First-principles data

Crystal  Functional  Shortest C-Rh distance (adsorbate C, surface Rh) [Å]  d_C–H of the adsorbed species [Å]  Length of the C–C bond in the adsorbed state [Å]  Longest carbon-fluorine bond length in the adsorbate [Å]
CHCF2 on Rh(100)  rev-vdW-DF2  2.03  1.11  1.48  1.43